DFT results

Formula	Symmetry	Case	Functional	Result
Au6SnSb	Fm-3m	-	DFT (PBEsol)	density of states within about 0.2 eV of the Fermi level 0.338 states/eV per atom; shear modulus (Hill average) 5.89 GPa; Young's modulus (Hill average) 17.41 GPa; elastic constant C11 144.7 GPa; elastic constant C12 123.9 GPa; elastic constant C44 3.96 GPa
TaGa	Cmcm	-	WC	density of states within about 0.2 eV of the Fermi level 0.224 states/eV per atom; mean Fermi velocity 5.148 10⁵ m/s
L12 Pt3Ag	Pm-3m	ε_[001] = +1.6%, uniaxial	DFT-LDA	density of states within about 0.2 eV of the Fermi level 0.886 states/eV per atom; mean Fermi velocity 4.425 10⁵ m/s; energy relative to the unstrained cell 1.356 meV/atom; uniaxial stress, positive in tension 2.019 GPa
NiAu4Cd	P4/mmm	-	r2SCAN+rVV10	density of states within about 0.2 eV of the Fermi level 0.430 states/eV per atom
Sc3RhGa2	P4/mmm	-	MS2	density of states within about 0.2 eV of the Fermi level 0.457 states/eV per atom
LaNiPdAs2	I-4m2	+1.5% biaxial strain in the (110) plane	HSE06 hybrid DFT	density of states within about 0.2 eV of the Fermi level 0.276 states/eV per atom; energy relative to the unstrained cell 4.145 meV/atom; mean in-plane stress, positive in tension 2.299 GPa
Ta3Si	Pm-3m	-	r2SCAN meta-GGA	density of states within about 0.2 eV of the Fermi level 0.889 states/eV per atom; mean Fermi velocity 3.204 10⁵ m/s; Drude plasma energy (mean over directions) 4.721 eV; resistivity times mean free path, ρλ (mean over directions) 9.042 10⁻¹⁶ Ω m²
CaAgZn2	R-3m	-	WC	density of states within about 0.2 eV of the Fermi level 0.465 states/eV per atom; mean Fermi velocity 7.629 10⁵ m/s